With r²SCAN, we obtain for an In atom (bonded to 6 O; 2.84 Å from the defect) at interstitial H (charge -1; as a hydroxyl; nearest metals Zn at 2.4 Å, Zn at 2.6 Å, In at 2.8 Å, Zn at 3.2 Å and In at 3.3 Å) in amorphous InGaZnO4 with a low mass density of 5.53 g cm⁻³ (remark: not checked against measurements; a learned potential made the glass; metals trap two of the electrons, and in HSE06 such forms are almost never as stable as charge +1; without the cell's charged background, about 0.2 eV higher per unit of positive charge; with the core hole its sign may differ) an initial-state In 1s core-level binding energy shift relative to the In average in the defect-free film of 0.12 eV and an initial-state chemical shift of the In 1s XPS binding energy from the same atom's defect-free value of 0.21 eV. With HSE06, we obtain for t-phase (P42/nmc) ZrO2 with Sc dopants on 6.25% of cation sites and both compensating (1.56%) and uncompensated (1.56%) vacancies on the O sublattice (no applied stress, one SQS realization with cell contents Zr30Sc2O62) (remark: not checked against measurements) a computed band gap (counting any defect levels) of 2.14 eV. With LAK on r2SCAN geometries, we obtain for a Zn atom (bonded to 4 O at 1.95 to 2.06 Å) (the higher in coupling of 2 such) in amorphous In-Ga-Zn oxide (In:Ga:Zn = 2:1:3) (defect-free, quenched sample 1) (remark: such values missed their lab check; a learned potential made the glass) a QCC C_Q for Zn-67 of 27.3 MHz. Calculations on H in an interstitial position paired with Pd at a substitutional site in Si (total magnetic moment 1 μB for q = 0 and 0 μB for q = -1) with DD-r2SCAN (remark: the spin is unsure; such values missed their lab check) yield an Eem for electron capture at q = 0 (vertical, if radiative) of 0.17 eV, a vertical photoionisation energy for electron release from charge state -1 of 0.51 eV, a vertical emission energy for radiative capture of a hole by the defect in charge state -1 of 0.64 eV and a vertical valence-band-to-defect transition energy, initial charge 0 of 0.98 eV. With RPBE, we obtain for O in an interstitial position in bcc Ta (at the lowest point of the migration energy curve) (remark: the same calculation in PBEsol missed its lab check) a defect relaxation volume of 6.8 Å3. Calculations on gaseous PH(CF3) (name: hydrido(trifluoromethyl)phosphorus) with PBE0-D3(BJ)//ωB97X-D3(BJ) (remark: not checked against measurements) yield a vertical ionization potential of 10.45 eV, an adiabatic ionization energy (rearranged cation) of 8.40 eV, a vertical first electron affinity of 1.79 eV, an adiabatic electron affinity of 1.94 eV and an anion vertical detachment energy of 2.09 eV. With r²SCAN, we obtain for gallium arsenide (GaAs) (F-43m) (strained along the (110) plane normal, no lateral cell relaxation) a true stress at 1.2% elongation of 1.66 GPa, a true stress at 3% elongation of 3.94 GPa, a true stress at 6% elongation of 7.17 GPa, a true stress at 9% elongation of 9.71 GPa, a true stress at 12% elongation of 11.7 GPa and a true stress at 15% elongation of 13.1 GPa. Calculations on the gas-phase dissociation GeH3(OSiMe3)⁺ → GeH3 + OSiMe3⁺ (rearranged) with ωB97M-V//ωB97X-D3(BJ) (remark: not checked against measurements) yield a D(0 K) of 1.28 eV. Calculations on N substituting for O paired with Mg substituting for Ti in anatase TiO2 (I4_1/amd) (lowest formation energy configuration for each q) with r²SCAN (remark: the pair may not be bound; not checked against measurements) yield a (3−/0) thermodynamic transition level above the valence band edge of 1.62 eV, a pressure coefficient of the (0/-3) charge transition level with respect to the valence band edge of -13 meV/GPa and a pressure coefficient of the depth of the (0/-3) charge transition level below the conduction band edge of 9 meV/GPa. With r²SCAN, we obtain for an O vacancy near the interface of Al2O3 on Al0.25Ga0.75N(0001) (1.1 Å into the amorphous Al2O3 from interface 2, the N face, (000-1), of Al0.25Ga0.75N against Al2O3) (remark: one site in one model; shallow levels aren't counted; a nearby site is lower; a lower state of another sort isn't counted; the defect moves or rebonds away from this site; a lower structure may be missing) a thermodynamically stable charge state for EF at the Al0.25Ga0.75N valence band maximum of 2 e and a thermodynamically stable charge state at EF = E_CBM in Al0.25Ga0.75N of 0.00 e. With HISS, we obtain for amorphous indium gallium zinc oxide (In:Ga:Zn = 5:1:6 in atomic ratio) with interstitial hydrogen (number of atoms: 162, sample index: 6, Fermi level: CBM, reference: ½H2) (remark: a learned potential made the glass; not checked against measurements) a formation energy of the energetically most favourable site, charge +1 of -0.59 eV and an E_form at the most stable site (q = -1, hydride only for q = -1) of 0.41 eV. With optB88-vdW//rev-vdW-DF2, we obtain for C–H bond cleavage of C5H6* to C5H5* and H* over Si-terminated TaSi2(10-12) (remark: the same calculation in rev-vdW-DF2 missed its lab check; a much lower path may exist) an activation energy from the adsorbed reactant of 1.13 eV and a saddle-point energy with respect to the gaseous reactant of -0.11 eV. Calculations on Si-O bond breaking (Al silicate cluster: Si(OH)3-OAl(OH)2(H2O), etchant: HF + H3O⁺, solvent: water) (1 M pre-complexed etchant, +3 explicit H2O, associative route) with r2SCAN-D4/SMD//B3LYP-D4 (remark: this method missed its lab check; includes the metal's uptake of water; the metal may hold too few waters; forms with a further bridge, which can be much lower, were left out) yield a ΔG(separated reactants → reactant complex) at 25 °C of -48.4 kJ/mol, an activation free energy from the separated reactants to the first transition state (Si–F bond formation) at 25 °C of -6.2 kJ/mol, a G(first intermediate, adduct) − G(separated reactants) at 25 °C of -11.6 kJ/mol, a free energy of the hydrogen-transfer transition state TS2 with respect to the isolated reactants at 25 °C of 5.0 kJ/mol, a free energy of intermediate 2 (an adduct) with respect to the isolated reactants at 25 °C of -21.6 kJ/mol and a ΔG‡ for Si-O bond cleavage via TS3 measured from the separated reactants at 25 °C of -9.5 kJ/mol. Calculations on zinc oxide (ZnO) (P6_3mc) (WZ, (0001)[1-100] shear loading, other σij = 0) with r²SCAN yield a strain energy at 1.4% shear strain of 0.3 meV/atom, a strain energy at 3.5% shear strain of 1.8 meV/atom, a strain energy at 7% shear strain of 6.9 meV/atom, a strain energy at 10.5% shear strain of 15.3 meV/atom, a strain energy at 14% shear strain of 26.8 meV/atom and a strain energy at 17.5% shear strain of 41.1 meV/atom. With ωB97M-V/SMD//B3LYP-D4, we obtain for the fourth transition state in the aqueous cleavage of the Si-N bond of Si(NH2)2(OH)-NHSiH3 (a cluster model of silicon nitride) by NH3 (3 further explicit waters, etchant at 1 mol/L, associative path; at this point: Si-N breaks) a Wiberg index of the scissile Si–N bond to the leaving group of 0.16, an IAO atomic charge at the Si centre of 1.74 e and an IAO charge on the leaving N of -0.98 e. Calculations on Cr substituting for Nb in trigonal NbLiO3 with HSE06 yield a shortest Cr–O bond length, q = -2 of 1.96 angstrom and an off-center displacement of Cr (charge state -2) of 0.12 angstrom.